{"compound": "CsF₆MnV", "space_group": "P3̄1m", "method": "BEEF-vdW", "calculated band-gap energy [eV]": 0.00}